Simulation summary

Within HSE06, P on O's site in monoclinic HfO2 [P21/c] (charge 0, spin 1/2, on the O site with 3 Hf at a mean 2.08 Å, about C1 symmetry, nucleus: Hf with 6 O at 2.03 to 2.24 Å and 1 P at 2.75 Å, 2.75 Å from the atom with the most spin) (remark: this charge is never the stable one; the isotropic part lacks core polarization) is found to have an isotropic ¹⁷⁷Hf hyperfine coupling a of 23.3 MHz and an axial ¹⁷⁷Hf hyperfine coupling b (A∥ = a + 2b) of 3.00 MHz.